Task: estimate the r²SCAN result for a neutral Ga vacancy (5-fold site) in Ba2Zn4Ga3Ge in C222 (30-atom cell, from the pure elements).
Answer: defect formation energy 1.49 eV

Task: estimate the MACE-MPA-0 (machine-learned potential) result for NiPtCoFe in #160 (remark: doubtful: the cell is unstable against strain in DFT).
Answer: elastic constant C44 56.98 GPa, Poisson's ratio (Hill average) 0.327, longitudinal speed of sound in a polycrystal 4.919 km/s, transverse speed of sound in a polycrystal 2.493 km/s and elastic Debye temperature 355.6 K

Q: What does r2SCANh give for MgAs2P2 in #14 (remark: doubtful: it includes the strain energy of another functional's geometry)?
A: The energy of mixing from MgP4 and MgAs4 in the P21/c structure is 35.03 meV/atom.

Q: What does LDA give for BaNiCu2 in R3m?
A: The density of states within about 0.2 eV of the Fermi level is 0.568 states/eV per atom and the mean Fermi velocity is 4.643 10⁵ m/s.

Q: What does GGA-PBEsol give for Sn4Ir4Ti4LiNa3 in #215?
A: The longitudinal speed of sound in a polycrystal is 4.863 km/s, the transverse speed of sound in a polycrystal is 2.583 km/s and the elastic Debye temperature is 339.8 K.

Task: estimate the r²SCAN result for La2TeH4 in R-3m.
Answer: lattice constant a 4.124 Å and lattice constant c 23.91 Å

Q: What does r²SCAN give for Ti substituting for Mg in chalcopyrite MgSiP2 in I-42d (1 in 8)?
A: The net spin moment of the cell is 2 μB and the largest spin moment on one atom is 1.358 μB.

Q: What does rev-vdW-DF2 give for a neutral H interstitial in HfSnSi2O8 in Cmmm (48-atom cell, from the pure elements) (remark: doubtful: it includes the strain energy of another functional's geometry)?
A: The defect formation energy is 2.08 eV.

Task: estimate the r2SCAN+D3(BJ) result for a sheet of GaBNP in C2/m (1 layer).
Answer: energy of formation -0.31 eV per atom

Task: estimate the PET-OMat-S+D3(BJ) (machine-learned potential) result for PtGeS (110) in #29 (thickness t = 8.3 Å).
Answer: surface energy 1.73 J/m²

Q: What does r2SCAN+SOC give for a neutral missing Ta atom (v(Ta)) in Ta2Ti8C5 in #2 (30 atoms per supercell)?
A: The density of states within about 0.4 eV of the Fermi level is 0.591 states/eV per atom.

Q: What does GGA-PBEsol give for Fe substituting for Ti in Ruddlesden-Popper Sr2TiO4 in I4/mmm (1 in 5)?
A: The net spin moment of the cell is 2 μB and the largest spin moment on one atom is 1.673 μB.